Simulation summary

| Formula | Symmetry | Functional | Result |
|---|---|---|---|
| BiIn2Ca | I-4m2 | r2SCAN+rVV10 | electrons per atom (filled shells, In 5s) 1.5; band centre from the Fermi level (filled shells, In 5s) -4.78 eV; electrons per atom (filled shells, In 5p) 2.0; band centre from the Fermi level (filled shells, In 5p) -2.78 eV; electrons per atom (filled shells, Bi 6s) 1.8; band centre from the Fermi level (filled shells, Bi 6s) -10.72 eV |
| AlCuNi | P63/mmc | r²SCAN | electrons per atom (filled shells, Ni 3d) 9.0; band centre from the Fermi level (filled shells, Ni 3d) -2.00 eV; electrons per atom (filled shells, Cu 3d) 9.7; band centre from the Fermi level (filled shells, Cu 3d) -3.42 eV; electrons per atom (filled shells, Al 3p) 2.6; band centre from the Fermi level (filled shells, Al 3p) -4.01 eV |
| CeTl2KBr6 | P21/c | r2SCAN+U | electrons per atom (filled shells, Ce 4f) 1.2; band centre from the valence band top (filled shells, Ce 4f) -0.17 eV; electrons per atom (filled shells, Br 4p) 5.4; band centre from the valence band top (filled shells, Br 4p) -2.25 eV |
| In5NbTi6 | Cmmm | r²SCAN | electrons per atom (filled shells, In 5p) 2.5; band centre from the Fermi level (filled shells, In 5p) -2.88 eV |
| CrRb3H6 | Fm-3m | r²SCAN | electrons per atom (filled shells, Rb 4p) 6.0; band centre from the valence band top (filled shells, Rb 4p) -10.73 eV; electrons per atom (filled shells, Cr 3d) 4.8; band centre from the valence band top (filled shells, Cr 3d) -0.60 eV; electrons per atom (filled shells, H 1s) 1.4; band centre from the valence band top (filled shells, H 1s) -1.59 eV |
| GaCuIrNi | Pmmm | r²SCAN | electrons per atom (filled shells, Ga 4s) 1.2; band centre from the Fermi level (filled shells, Ga 4s) -7.61 eV; electrons per atom (filled shells, Ga 4p) 2.4; band centre from the Fermi level (filled shells, Ga 4p) -4.48 eV |
| RhSr2O3 | Immm | r²SCAN | electrons per atom (filled shells, Rh 4d) 7.6; band centre from the valence band top (filled shells, Rh 4d) -2.36 eV; electrons per atom (filled shells, O 2p) 5.2; band centre from the valence band top (filled shells, O 2p) -3.62 eV |
| Ag3Pd2Sr3 | Cmcm | r²SCAN | electrons per atom (filled shells, Pd 4d) 9.7; band centre from the Fermi level (filled shells, Pd 4d) -2.30 eV; electrons per atom (filled shells, Ag 4d) 9.9; band centre from the Fermi level (filled shells, Ag 4d) -4.87 eV |
| C6H7NO3S | Pca21 | r2SCAN+rVV10 | electrons per atom (filled shells, C 2p) 2.9; band centre from the valence band top (filled shells, C 2p) -4.01 eV; electrons per atom (filled shells, H 1s) 0.6; band centre from the valence band top (filled shells, H 1s) -5.83 eV; electrons per atom (filled shells, O 2p) 4.9; band centre from the valence band top (filled shells, O 2p) -2.48 eV |
| RuTiC | P-62m | r²SCAN | electrons per atom (filled shells, Ti 3d) 2.8; band centre from the Fermi level (filled shells, Ti 3d) -3.24 eV; electrons per atom (filled shells, Ru 4d) 7.0; band centre from the Fermi level (filled shells, Ru 4d) -3.85 eV; electrons per atom (filled shells, C 2p) 3.4; band centre from the Fermi level (filled shells, C 2p) -4.90 eV |
| Pt2Ni3Fe3 | Pmmm | r²SCAN | electrons per atom (filled shells, Fe 3d) 6.6; band centre from the Fermi level (filled shells, Fe 3d) -3.43 eV; electrons per atom (filled shells, Ni 3d) 8.8; band centre from the Fermi level (filled shells, Ni 3d) -2.24 eV; electrons per atom (filled shells, Pt 5d) 9.1; band centre from the Fermi level (filled shells, Pt 5d) -4.10 eV |
| InAu5Ag5 | P-1 | r²SCAN | electrons per atom (filled shells, In 5p) 2.5; band centre from the Fermi level (filled shells, In 5p) -3.55 eV |
| Bi2TlLiCs2 | Ibam | r2SCAN+rVV10 | electrons per atom (filled shells, Cs 5p) 5.9; band centre from the Fermi level (filled shells, Cs 5p) -9.74 eV; electrons per atom (filled shells, Tl 6s) 1.4; band centre from the Fermi level (filled shells, Tl 6s) -6.24 eV; electrons per atom (filled shells, Tl 6p) 1.8; electrons per atom (filled shells, Bi 6s) 1.7 |
| V2O9P2 | Pbcn | r2SCAN+U | electrons per atom (filled shells, V 3d) 3.0; band centre from the valence band top (filled shells, V 3d) -3.08 eV; electrons per atom (filled shells, P 3p) 1.1; band centre from the valence band top (filled shells, P 3p) -6.64 eV; electrons per atom (filled shells, O 2p) 4.9; band centre from the valence band top (filled shells, O 2p) -3.98 eV |
| Ca2Ni3Ga2 | C2/m | r²SCAN | electrons per atom (filled shells, Ni 3d) 9.0; band centre from the Fermi level (filled shells, Ni 3d) -1.68 eV; electrons per atom (filled shells, Ga 4s) 1.4; band centre from the Fermi level (filled shells, Ga 4s) -6.87 eV; electrons per atom (filled shells, Ga 4p) 2.8; band centre from the Fermi level (filled shells, Ga 4p) -2.83 eV |
| VTe2 | C2/m | r2SCAN+rVV10 | electrons per atom (filled shells, V 3d) 3.9; band centre from the Fermi level (filled shells, V 3d) -1.81 eV; electrons per atom (filled shells, Te 5s) 1.9; band centre from the Fermi level (filled shells, Te 5s) -11.17 eV; electrons per atom (filled shells, Te 5p) 4.3; band centre from the Fermi level (filled shells, Te 5p) -2.82 eV |
| SrFeSbO5 | C2/c | r2SCAN+U | electrons per atom (filled shells, Fe 3d) 5.7; band centre from the valence band top (filled shells, Fe 3d) -4.99 eV; electrons per atom (filled shells, Sb 5s) 0.7; band centre from the valence band top (filled shells, Sb 5s) -8.12 eV; electrons per atom (filled shells, Sb 5p) 1.0; band centre from the valence band top (filled shells, Sb 5p) -4.71 eV |
| LiNa2B5P2O14 | P21/m | r²SCAN | electrons per atom (filled shells, B 2p) 1.1; band centre from the valence band top (filled shells, B 2p) -5.57 eV; electrons per atom (filled shells, P 3p) 1.1; band centre from the valence band top (filled shells, P 3p) -5.46 eV; electrons per atom (filled shells, O 2p) 5.0; band centre from the valence band top (filled shells, O 2p) -3.09 eV |
| Ti4BC2 | Cmcm | r²SCAN | electrons per atom (filled shells, Ti 3d) 2.8; band centre from the Fermi level (filled shells, Ti 3d) -2.31 eV; electrons per atom (filled shells, B 2p) 2.7; band centre from the Fermi level (filled shells, B 2p) -2.14 eV; electrons per atom (filled shells, C 2p) 3.4; band centre from the Fermi level (filled shells, C 2p) -3.29 eV |
| LiMnNiGe | F-43m | r²SCAN | electrons per atom (filled shells, Ge 4p) 3.6; band centre from the Fermi level (filled shells, Ge 4p) -3.70 eV |
| LaPtSn3 | Cmmm | r²SCAN | electrons per atom (filled shells, La 5d) 2.2; band centre from the Fermi level (filled shells, La 5d) -2.32 eV; electrons per atom (filled shells, La 4f) 0.2; band centre from the Fermi level (filled shells, La 4f) -1.73 eV; electrons per atom (filled shells, Pt 5d) 9.0; band centre from the Fermi level (filled shells, Pt 5d) -3.94 eV |
| Rh4ZrSr2Sb3 | P-4m2 | r²SCAN | electrons per atom (filled shells, Sb 5p) 3.7; band centre from the Fermi level (filled shells, Sb 5p) -3.73 eV |
| Pd3Rb2Se4 | Fddd | r2SCAN+rVV10 | electrons per atom (filled shells, Rb 4p) 6.0; band centre from the valence band top (filled shells, Rb 4p) -11.30 eV; electrons per atom (filled shells, Pd 4d) 9.0; band centre from the valence band top (filled shells, Pd 4d) -2.57 eV; electrons per atom (filled shells, Se 4p) 4.6; band centre from the valence band top (filled shells, Se 4p) -2.86 eV |
| AlMg2La3 | P-3m1 | r²SCAN | electrons per atom (filled shells, La 5d) 2.6; band centre from the Fermi level (filled shells, La 5d) -1.24 eV; electrons per atom (filled shells, La 4f) 0.1; band centre from the Fermi level (filled shells, La 4f) -0.73 eV; electrons per atom (filled shells, Al 3p) 2.2; band centre from the Fermi level (filled shells, Al 3p) -1.30 eV |